dimolybdenum carbide in Pbcn, #60, Ta diffusion by exchange with a vacancy, on Mo's site, paired with a vacancy of Mo, axes a < c < b by PBEsol on r2SCAN geometries (remark: the same calculation in r2SCAN missed its lab check) => activation energy of diffusion at a fixed vacancy concentration 2.74 eV
hydroxylated monoclinic HfO2(-111), with 2.3 terminal OH, 2.3 bridging OH and 2.3 H2O per nm², surface O atom (bonded to Hf, and to Si of the adsorbate; accepting 2 H bonds from O; 0.4 Å below the adsorbate-free surface's top heavy atom) beside reacted SiCl4 (split into Cl3Si (on Hf and O) and Cl (with no bond to the surface)), coverage 0.76 per nm² by r2SCAN ΔSCF on r2SCAN+rVV10 geometries (remark: its lab check passed, but had no case like this; other products may be lower) => core-level O 1s binding energy (from the vacuum level of the adsorbate-free surface, calibrated to one measured line) 535.09 eV, core-level O 1s binding-energy shift (relative to the substrate's own line) 0.35 eV, initial-state part of the O 1s shift (relative to the substrate's own line) -0.15 eV, final-state (screening) part of the O 1s shift (relative to the substrate's own line) 0.50 eV
near-interfacial V_O defect with one F atom added, a-Al2O3 on a-SiO2, 1.2 Å into the amorphous Al2O3 from interface 1 by r2SCAN (remark: one site in one model; a nearby site is lower; a lower state of another sort isn't counted; includes a wider rearrangement of the stack; a lower structure may be missing; not checked against measurements) => binding energy (positive if bound) relative to interstitial F 5.1 Å into the amorphous Al2O3 (Fermi level at the VBM of amorphous Al2O3) 1.78 eV
decomposition of adsorbed Hf(CH2)(CH3) to adsorbed Hf(CH3) and adsorbed CH2 on Hf/N-terminated HfN(100) by rev-vdW-DF2 (remark: this method missed its lab check) => activation barrier from the adsorbed reactant 1.59 eV
single layer of SnS-type SnGeSSe with Ge and S in the upper sublayer and Sn and Se in the lower sublayer, second-lowest form kept from a search in a 2×2 cell, on the polar form's lattice, space group P1 by r2SCAN+rVV10 (remark: not checked against measurements; only roughly relaxed, and may have returned to the polar or another known form) => energy relative to the polar form 12.00 meV per 4-atom cell, magnitude of the electrostatic potential step across it 0.47 V, thickness between its outer atomic planes 3.31 Å
amorphous La2Hf2O7, reaction Hf-O + NH3 → Hf-NH2 + H-O of one molecule with one Hf-O bond, lowest found in a search over such bonds by PBE0-D3(BJ) on r2SCAN+rVV10 geometries (remark: barely checked against measurements; a learned potential made the glass; probably about 0.2 eV too low, to judge by coupled cluster on molecules; the search is unsure in glasses with a metal; the attacked bond doesn't fully break; a higher saddle may lie on the way) => transition-state energy (relative to the free gas and the empty glass) 0.60 eV
a-La2Si2O7, reaction Si-O + H2 → Si-H + H-O of one molecule with one Si-O bond, at one 1.59 Å bond picked for a low transition state, with the attacked Si bonded to 4 O, and the leaving O to 1 Si and 2 La at angles of 94° and 114° to the bond by r2SCAN on r2SCAN+rVV10 geometries (remark: not checked against measurements; a learned potential made the glass; the search is unsure in glasses with a metal) => energy of the molecule beside the bond before it reacts (relative to the free gas and the empty glass) 0.03 eV
the reactant complex of the gas-phase oxidative addition Ru(CH2CHCHCH2)(CO)2 + H2O → RuH(CH2CHCHCH2)(OH)(CO)2, singlet by ωB97M-V//ωB97X-D3(BJ) (remark: not checked against measurements) => enthalpy at 298 K relative to the separated reactants -55.5 kJ/mol